Calculated properties

We ran r2SCAN meta-GGA on an In atom (bonded to 5 O; to 6 O without the defect; 2.55 Å from the defect) at an O vacancy holding two H (charge 0; as two H on metals; the missing O was bonded to 2 In and 2 Ga; nearest metals Ga at 1.8 Å, In at 2.3 Å, Ga at 2.5 Å, In at 2.6 Å and Ga at 3.5 Å) in non-crystalline In-Ga oxide of metal composition In:Ga = 3:1 (remark: such values missed their lab check, which had only other elements; a learned potential made the glass; the sign means little, as η is near 1) and found that its quadrupole coupling constant C_Q of ¹¹⁵In is -218 MHz and its electric field gradient asymmetry parameter is 0.94.
When the Ru(10-11) slab with a single F-for-Ru substitution at 4.4 Å depth is calculated with RPBE on rescaled rev-vdW-DF2 geometries (remark: the same calculation in rev-vdW-DF2 missed its lab check on pure metals), the F_Ru defect formation energy with chemical potentials fixed by gas-phase HF minus ½ H2 for F and the elemental solid for Ru is 4.68 eV.
When the ligand transfer F* + BCl3 → Cl* + BFCl2, which hands Cl to a top Al atom (originally bonded to 5 F; already with 1 Cl in place of as many F) on (01-12) surface of α-AlF3 at its pentacoordinate site (1.92 nm^2 surface supercell) is calculated with r2SCAN+rVV10 (remark: not checked against measurements), the relative energy of the most stable bound configuration found, referenced to the separated reactants is -1.47 eV.
We ran DD-r2SCAN on a substitutional Bi impurity at the Ga site (BiGa) in β-gallium oxide (gallium site having 6 oxygen neighbours, mean distance 2.00 Å, excess of spin-up over spin-down worth 0 μB at charge +2 and 1 μB at charge +1) (remark: such values missed their lab check) and found that its E_em for electron capture at q = +2 (vertical, if radiative) is 1.47 eV and its vertical absorption energy for exciting an electron from the defect at charge +1 to the conduction band is 4.10 eV.
When a substitutional Ir impurity at the In site (IrIn) in cubic AlAs4In3 in No. 215 (ordered alloy) is calculated with DD-RSH-CAM, the ZPL (e⁻ capture at q = +1) is 0.68 eV, the Franck-Condon shift d_FC for capture of an electron by a center of charge +1 is 0.21 eV, the mean phonon energy E_ph for capture of an electron by the +1 charge state is 22 meV, the lower bound on the Huang–Rhys factor S for electron capture in charge state +1 is 9.4, the classical nonradiative multiphonon (NMP) barrier for electron capture in charge state +1 is 0.26 eV and the emission maximum assuming radiative electron capture by a center of charge +1 is 0.47 eV.
When a single Cu adatom on Pt(111) with a quarter monolayer of S is calculated with r2SCAN+rVV10 (remark: not checked against measurements; the program warned about an electronic state; the added element's arrangement is assumed), the hopping barrier along the easiest diffusion direction is 0.310 eV.
We ran rev-vdW-DF2//r2SCAN+rVV10 on the etch step Cl2(g) → Cl (on a further Si and its neighbour Si) + Cl (on the site's own Si), with the surface's Si-Si parted (the first reaction of Cl2 near the Si-Si chain bond of (*Si)(*SiF)2SiF) on (110)-oriented silicon in which every top surface atom carries one F atom (supercell cross-section 1.25 nm²) (remark: r2SCAN+rVV10 missed its lab check on barriers; a higher saddle may lie on the way; another bond may react more easily) and found that its ΔE‡ relative to the adsorbed reactants is 0.70 eV, its barrier height relative to the separated reactants is 0.47 eV, its reverse barrier is 1.40 eV and its effective barrier (largest energy rise from an earlier to a later state along the pathway) is 0.70 eV.
When CHC adsorbed on Al/Cu-terminated η2-CuAl(001) (axes b < c < a) is calculated with optB88-vdW//rev-vdW-DF2 (remark: the same calculation in rev-vdW-DF2 missed its lab check), the formation energy with CH4(g) and H2(g) as reference states is 3.42 eV.
When gaseous ZrF2Cl2 (name: dichlorodifluorozirconium) is calculated with G0W0@ωB97X-D3(BJ)//ωB97X-D3(BJ) (remark: not checked against measurements), the ionization energy of occupied level 7, counted from the highest, degenerate levels grouped is 15.9 eV, the ionization energy of occupied level 8, counted from the highest, degenerate levels grouped is 16.4 eV, the ionization energy of occupied level 9, counted from the highest, degenerate levels grouped is 25.0 eV, the ionization energy of occupied level 10, counted from the highest, degenerate levels grouped is 35.8 eV and the ionization energy of occupied level 11, counted from the highest, degenerate levels grouped is 39.5 eV.
When Zn on Al's site next to a vacancy of Al in α-Al2O3 in R-3c (charge -2, spin 1, about C1 symmetry, nucleus: O with 2 Al at 1.85 to 1.90 Å and 1 Zn at 2.12 Å, 3.25 Å from the atom with the most spin) is calculated with DD-PBE0 on HSE06 geometries, the ¹⁷O isotropic hyperfine coupling constant is -27.7 MHz, the A_dip(¹⁷O) (A∥ = A_iso + 2A_dip) is -62.6 MHz, the ¹⁷O nuclear quadrupole coupling e²Qq/h is -14.6 MHz and the local spin population from Voronoi analysis is 0.818 electrons.
We ran LAK on r2SCAN geometries on an H atom (neighbours Ga at 1.53 Å (which has 3 O); nearest O at 2.55 and 2.58 Å) at an O vacancy holding one H (charge -1; as H on metal; the missing O was bonded to 3 Ga; nearest metals Ga at 1.6 Å, Ga at 1.7 Å, Ga at 2.1 Å, Ga at 3.4 Å and Ga at 3.5 Å) in amorphous 1:4:1 indium-gallium-zinc oxide (remark: such values missed their lab check, which had only other elements; a learned potential made the glass; metals trap two of the electrons, and in HSE06 such forms are almost never as stable as charge +1) and found that its ²H quadrupole coupling C_Q (eQV_zz/h) is 0.085 MHz and its electric field gradient asymmetry parameter is 0.05.
We ran rev-vdW-DF2//r2SCAN+rVV10 on the etch step HCl(g) → Cl (on 1 Si) + H (on 1 N) (HCl splitting its H-Cl bond, starting over Si and N) on bare β-Si3N4(10-10) (1.32 nm² cell) (remark: not checked against measurements; a barrierless path may exist) and found that its reverse barrier is 3.43 eV.
When Al0.67Sc0.33N with dual cation substitution by Mg (4.17%) and Hf (4.17%) in the layered-hexagonal (h-BN-type) phase, layers held planar (cell and ions relaxed to zero stress, single Al28Sc16Hf2Mg2N48 SQS cell) is calculated with r2SCAN+rVV10 (remark: not checked against measurements), the a lattice parameter is 3.460 Å and the c lattice parameter is 4.314 Å.
We ran rev-vdW-DF2 on an ordered monolayer of the carboxylic acid C12H24O2 (R-COOH → RCOO* + ½ H2, R = undecyl) on bare Ni(111) (3.85 molecules per nm², 1 per cell) (remark: this kind of calculation missed its lab check; such tilts were far too large) and found that its off-normal tilt of the molecular chains is 46 degrees.
We ran HSE06 hybrid DFT on an O vacancy with added 2 F near the interface of SiO2 on relaxed Si0.5Ge0.5(001) (distance from interface 1 into the amorphous SiO2: 0.0 Å) (remark: one site in one model; not checked against measurements) and found that its energy change upon passivation, with atoms supplied by or released as F2 molecules and the Fermi energy at the center of the Si0.5Ge0.5 bandgap (negative when exothermic) is -8.04 eV and its passivation reaction energy (negative if exothermic) from 2 HF, releasing H2 (Fermi level at mid-gap of Si0.5Ge0.5) is -2.23 eV.
When a Zn atom (bonded to 4 O at 1.89 to 2.00 Å) in non-crystalline In-Zn oxide of metal composition In:Zn = 1:3 (defect-free quenched configuration #5) is calculated with HSE06 on r2SCAN geometries (remark: such values missed their lab check; a learned potential made the glass), the ⁶⁷Zn quadrupole coupling constant (C_Q) is -23.2 MHz.
When a gain peak (mostly the umbrella of CH3 bonded to Si) in the infrared difference spectrum (after less before, reacting groups only, field normal to the surface, 20 cm-1 line width) of the step SiMe3(NMe2) → SiMe3* + NMe2* on clean low-quartz SiO2(0001) terminated by siloxane bridges (supercell cross-section 1.4 nm²) is calculated with r2SCAN+rVV10 (remark: not checked against measurements; the product may have lower forms), the integrated absorption intensity A gained per cell, as for one IR line of equal height is 14 km/mol.
When Al(CH3)2Cl* on Al-terminated Al3Ti(110) precovered by CH3CH(CH3)O* at 3.6 nm⁻² (cell cross-section 1.4 nm^2) is calculated with optB88-vdW//rev-vdW-DF2 (remark: the same calculation in rev-vdW-DF2 missed its lab check on clean surfaces; the layer rearranges into a higher form than its reference, and a lower one may exist; an adsorbed state may be short-lived; an adsorbate has partly split; it binds differently on the clean surface), the adsorption energy difference from the bare surface (positive if weaker) is -0.12 eV.
When the gas-phase dissociative ionization e⁻ + PhPO3H2 → C6H6O2P⁺ (SMILES O=[P](O)c1ccccc1) + OH + 2 e⁻ (parent molecule: phenylphosphonic acid) is calculated with CCSD(T)//ωB97X-D3(BJ) (remark: not checked against measurements), the minimum energy thermochemically required for the reaction at 0 K is 12.02 eV.
We ran r2SCAN on HSE06 geometries on the N–N complex (NO–NO) in hexagonal lanthanum oxide (charge -1, spin 1/2, on the O site with 6 La at a mean 2.73 Å and the O site with 4 La at a mean 2.39 Å, about Cs symmetry, nucleus: La with 6 O at 2.37 to 2.86 Å and 1 N at 2.39 Å, 5.08 Å from the atom with the most spin) (remark: this charge is never the stable one) and found that its local spin population from Voronoi analysis is 0.004 electrons.
We ran r2SCAN with HSE06 band edges on a substitutional Ce impurity at the Al site (CeAl) in monoclinic Al7BN8 in No. 8 (ordered-alloy cell, site 4b, N coordination number 4, mean interatomic distance to these N atoms 1.90 Å) (remark: the carriers may be the host's own; a charge may not be stable; not checked against measurements) and found that its lowest stable net charge is -2 e.
When an O atom (bonded to 2 Ga and 2 Zn; 2.98 Å from the defect) at an O vacancy holding one H (charge +1; as H on metal; the missing O was bonded to 2 In and 1 Zn; nearest metals In at 2.0 Å, Zn at 2.1 Å, In at 2.1 Å, Zn at 2.9 Å and Ga at 3.6 Å) in amorphous 2:1:2 indium-gallium-zinc oxide is calculated with LAK on r2SCAN geometries (remark: such values missed their lab check; a learned potential made the glass), the nuclear quadrupole coupling constant C_Q of ¹⁷O is -2.42 MHz.
When the reaction Si3H8* → SiH3SiH2SiH2* + H* on Si-terminated TaSi2(10-12) precovered with 3.9 N(CH3)2 per nm² (cell cross-section 1.53 nm^2) is calculated with rev-vdW-DF2 (remark: the surface itself rearranges; the layer rearranges into a higher form than its reference, and a lower one may exist), the d(Si–H) at the transition state for the bond being cleaved is 1.95 Å, the ν‡ (magnitude of the imaginary frequency, fixed slab) is 420 cm-1, the net Bader charge of the adsorbate at the transition state is -1.19 e and the ZPE difference between transition state and initial state is -0.09 eV.
We ran PBEsol ΔSCF on HSE06 geometries on a Zn atom (bonded to 4 O at 1.96 to 2.02 Å; 2.5 Å from the defect's centre; 3.9 Å into the amorphous InGaZnO4 from the interface) at an O vacancy with added H (charge +3; 1.6 Å into the amorphous InGaZnO4 from the interface) in a stack of amorphous Al2O3 on an amorphous InGaZnO4 substrate (remark: atoms' shifts narrowly missed their lab check; one small model of the interface; includes a wider rearrangement of the stack; an unsure alignment; atoms move off their sites; the passivant doesn't stay bonded at the defect) and found that its zinc 2p binding energy minus its average over the interior of the amorphous InGaZnO4 lacking the defect is 1.02 eV, its Zn 2p initial-state shift with respect to the average binding energy in the interior of the amorphous InGaZnO4 without the defect is 1.00 eV and its total minus initial-state Zn 2p BE shift, both measured from the mean line inside the amorphous InGaZnO4 with the defect absent is 0.02 eV.
When PF3* → PF2* + F* on the Al-terminated NiAl(100) surface is calculated with RPBE//rev-vdW-DF2 (remark: further bonds break past the saddle), the intrinsic activation energy of the surface step, from the adsorbed reactant is 0.04 eV and the apparent activation energy relative to the gas-phase reactant is -1.58 eV.
When the band of the Ge-H stretch of GeH bonded to B and two Ge (one mode per cell) at the reacting site after the step BH3(g) → BH2* + H* (at the two atoms of one dimer (bare Ge and bare Ge)) on pristine Ge(001)(2×1) (supercell cross-section 2.6 nm²) is calculated with DFT (PBEsol) (remark: not checked against measurements; other bonds also changed, which the equation doesn't show; the product may have lower forms; rough, from few k-points), the IR band intensity per simulation cell (sum over both field directions parallel to the surface) is 100 km/mol.
We ran r2SCAN+rVV10 on a C atom (bonded to H, C and S; one of 2 alike) of intact adsorbed thiophene on pristine monoclinic HfO2(-111) (0.76 nm⁻² coverage) and found that its d(C–H) is 1.08 Å, its C-C bond distance is 1.37 Å, its d(C–S) is 1.73 Å and its height relative to the topmost heavy atom of the surface before adsorption is 1.5 Å.
When the Sc–vacancy complex (ScGa–VGa) in GaN (gallium nitride) (ground-state configuration in each charge state) is calculated with HSE06 hybrid DFT (remark: not checked against measurements), the shift of the defect formation energy on -1.5% hydrostatic volume change, q = -1, Fermi level pinned at the valence band maximum is 149 meV, the shift of the defect formation energy on +1.5% hydrostatic volume change, q = -1, Fermi level pinned at the valence band maximum is -165 meV, the change in defect formation energy at -2% biaxial strain in the (001) plane for charge state -1, with the Fermi level at the VBM is 283 meV, the change in defect formation energy at +2% biaxial strain in the (001) plane for charge state -1, with the Fermi level at the VBM is -608 meV, the formation enthalpy change of the defect in charge state -1 with uniaxial loading along [100] to -1% strain, preferred orientation, Fermi energy at the valence-band edge is 18 meV and the formation enthalpy change of the defect in charge state -1 with uniaxial loading along [100] to +1% strain, preferred orientation, Fermi energy at the valence-band edge is -112 meV.
When the breaking of the Si-O bond of Si(OH)3-OH with H3PO4 as the aqueous etchant (microsolvated by 6 extra waters, 1 mol/L etchant, associative route) is calculated with PBE0-D3(BJ)/SMD//B3LYP-D4 (remark: this method missed its lab check), the Gibbs free energy of the reactant complex relative to the separated reactants at 25 °C is 16.2 kJ mol⁻¹, the first transition-state free energy referenced to the reactants at infinite separation (silicon–oxygen bond formation, 25 °C) is 64.0 kJ mol⁻¹, the Gibbs free energy at 25 °C of adduct intermediate Int1 referenced to the infinitely separated reactants is 54.4 kJ mol⁻¹, the ΔG(separated reactants → TS2) at 25 °C (H transfer) is 59.0 kJ mol⁻¹, the Gibbs free energy of the second intermediate (adduct) relative to the separated reactants at 25 °C is 55.0 kJ mol⁻¹ and the G(TS3, Si-O breaking) − ΣG(isolated reactants) at 25 °C is 62.8 kJ mol⁻¹.
When a substitutional Cu impurity at the Y site (CuY) in cubic yttrium oxide (on Y bonded to 6 O at 2.28 Å on average, magnetization 2 μB per cell at charge 0 and 1 μB per cell at charge -1, not the lowest-energy form at charge 0) is calculated with r2SCAN meta-GGA (remark: such values missed their lab check), the luminescence band width at 0 K for capture of an electron by the defect with charge 0 is 0.42 eV.
When *ZrHI3 + *H → *ZrI3 + *H2 on ZrAl3(110) (D0₂₃, Al-terminated) is calculated with harmonic transition-state theory on rev-vdW-DF2 (remark: this method missed its lab check on barriers; the saddle is only one stage's, and another may be higher; a lower path, on which other bonds change too, may exist; DFT didn't follow the whole path), the lg(k_f/s⁻¹) at 200 °C, site-normalised, unit coverages is 2.3, the lg(k_f/s⁻¹) at 300 °C, site-normalised, unit coverages is 4.6, the lg(k_f/s⁻¹) at 400 °C, site-normalised, unit coverages is 6.1 and the log10 of the backward rate constant in site⁻¹ s⁻¹ at 300 °C and unit coverages is 9.2.
When an Se/Se-interfaced GaSe-type In2SSe bilayer, atomic planes S-In-In-Se-Se-In-In-S from the bottom, sliding AbbA BccB to AbbA CaaC (site order: bottom to top, uppercase = anion) is calculated with optB86b-vdW (remark: not checked against measurements), the lattice constant set equal to that of the freestanding monolayer is 3.945 Å, the electrostatic potential step change (top − bottom, in vacuum) is 30.6 mV, the 2D ferroelectric polarization (half the magnitude of the out-of-plane dipole change per area on switching) is 0.135 pC/m, the C11 (2D, monolayer) is 56.0 N/m and the C12 (2D, monolayer) is 15.7 N/m.